With r²SCAN for the defects, against the other code's G0W0 band edges, we obtain for La2O2Se in P-3m1 a p-type doping limit above G0W0's valence-band top of 0.56 eV and a n-type doping limit below G0W0's conduction-band bottom of -0.36 eV.

With r²SCAN for the defects, against the other code's G0W0 band edges, we obtain for ZnZrSn<sub>5</sub>O<sub>13</sub> in No. 12 a p-type doping limit above G0W0's valence-band top of 2.08 eV and a n-type doping limit below G0W0's conduction-band bottom of -0.98 eV.

Calculations on rutile SnO2 in P42/mnm with r²SCAN for the defects, against the other code's G0W0 band edges yield a p-type doping limit above G0W0's valence-band top of 1.01 eV and a n-type doping limit below G0W0's conduction-band bottom of -2.48 eV.